Task: estimate the r²SCAN result for SrNiTeO6 (P312).
Answer: density 5.17 g/cm³, energy above competing phases -45 meV/atom and cohesive energy 4.51 eV/atom

Task: estimate the r²SCAN result for La3Ir2 (R-3, rhombohedral).
Answer: density 9.98 g/cm³, energy above competing phases 5 meV/atom, cohesive energy 5.93 eV/atom and states at Fermi level 0.70 per eV per atom

Q: What does r²SCAN give for Zr3In2N (P4132)?
A: The density is 7.84 g/cm³, the energy above competing phases is 102 meV/atom, the cohesive energy is 5.30 eV/atom and the states at Fermi level is 0.59 per eV per atom.

Q: What does r2SCAN+rVV10 give for CaGeSe2 (P2_1/c, monoclinic)?
A: The density is 4.43 g/cm³, the energy above competing phases is 33 meV/atom and the cohesive energy is 4.18 eV/atom.

Q: What does r²SCAN give for BaGaAlO4 (C2, monoclinic)?
A: The density is 4.60 g/cm³, the energy above competing phases is 14 meV/atom and the cohesive energy is 5.71 eV/atom.

Task: estimate the r2SCAN+rVV10 result for AgSn2Se3 (C2/m).
Answer: density 6.71 g/cm³, energy above competing phases 30 meV/atom, cohesive energy 3.40 eV/atom and states at Fermi level 0.42 per eV per atom

Task: estimate the r2SCAN+rVV10 result for ZnInAlS4 (I-4, tetragonal).
Answer: density 3.57 g/cm³, energy above competing phases 22 meV/atom and cohesive energy 3.91 eV/atom

Q: What does r²SCAN give for SrCa2BN3 (P4/mmm, tetragonal)?
A: The density is 3.31 g/cm³, the energy above competing phases is 44 meV/atom and the cohesive energy is 4.96 eV/atom.

Task: estimate the r²SCAN result for BaMg2Ge2 (I4/mmm, tetragonal).
Answer: density 4.45 g/cm³, energy above competing phases -13 meV/atom, cohesive energy 3.20 eV/atom and states at Fermi level 0.18 per eV per atom

Task: estimate the r2SCAN+rVV10 result for TlNiS (P4/nmm).
Answer: density 8.42 g/cm³, energy above competing phases 101 meV/atom, cohesive energy 3.75 eV/atom and states at Fermi level 0.75 per eV per atom

Task: estimate the r²SCAN result for CaIrB (Cmce, orthorhombic).
Answer: density 7.49 g/cm³, energy above competing phases 16 meV/atom, cohesive energy 5.77 eV/atom and states at Fermi level 0.29 per eV per atom

Task: estimate the GGA-PBEsol result for InIrO4 (Cmmm, orthorhombic).
Answer: density 8.65 g/cm³, energy above competing phases 54 meV/atom and states at Fermi level 0.35 per eV per atom

Task: estimate the r2SCAN+rVV10 result for tetragonal SrMoO4.
Answer: density 4.77 g/cm³, energy above competing phases -247 meV/atom and cohesive energy 6.03 eV/atom
Measurements on SrMoO4 (I41/a) find a density of 4.662 g/cm³ (scheelite).

Task: estimate the r2SCAN+rVV10 result for Ca2Bi (I4/mmm, tetragonal).
Answer: density 4.91 g/cm³, energy above competing phases -6 meV/atom and cohesive energy 3.26 eV/atom

Task: estimate the r2SCAN+rVV10 result for InGa2N3 (Cmc2_1, orthorhombic).
Answer: density 6.55 g/cm³, energy above competing phases 10 meV/atom and cohesive energy 4.37 eV/atom

Task: estimate the r2SCAN+rVV10 result for CdZnS2 (P-4m2, tetragonal).
Answer: density 4.56 g/cm³, energy above competing phases 18 meV/atom and cohesive energy 3.15 eV/atom

Task: estimate the r²SCAN result for Ag2MgGeO4 (I-4, tetragonal).
Answer: density 5.70 g/cm³, energy above competing phases 42 meV/atom and cohesive energy 4.32 eV/atom

Task: estimate the r²SCAN result for Mo24GaSi7 (Im-3).
Answer: density 9.11 g/cm³, energy above competing phases -2 meV/atom, cohesive energy 5.65 eV/atom and states at Fermi level 0.45 per eV per atom

Task: estimate the r2SCAN+rVV10 result for Ti2ZnN MAX phase.
Answer: density 5.63 g/cm³, energy above competing phases 42 meV/atom, cohesive energy 5.25 eV/atom and states at Fermi level 0.47 per eV per atom

Task: estimate the r²SCAN result for Zr2Ta3Si4 (P2_1/c, monoclinic).
Answer: density 9.36 g/cm³, energy above competing phases -68 meV/atom, cohesive energy 6.86 eV/atom and states at Fermi level 0.30 per eV per atom

Task: estimate the r²SCAN result for Ba2Pt3 (Cmce, orthorhombic).
Answer: density 11.31 g/cm³, energy above competing phases -28 meV/atom, cohesive energy 5.13 eV/atom and states at Fermi level 0.26 per eV per atom

Q: What does r²SCAN give for Ba2GeSe (C2/m, monoclinic)?
A: The density is 4.79 g/cm³, the energy above competing phases is 181 meV/atom, the cohesive energy is 3.99 eV/atom and the states at Fermi level is 0.49 per eV per atom.

Task: estimate the r²SCAN result for Al7IrW12O48 (P1, triclinic).
Answer: density 5.26 g/cm³, energy above competing phases 27 meV/atom and cohesive energy 6.37 eV/atom

Q: What does r²SCAN give for Ti2NbBi (P4/mmm, tetragonal)?
A: The density is 8.72 g/cm³, the energy above competing phases is 19 meV/atom, the cohesive energy is 4.69 eV/atom and the states at Fermi level is 0.74 per eV per atom.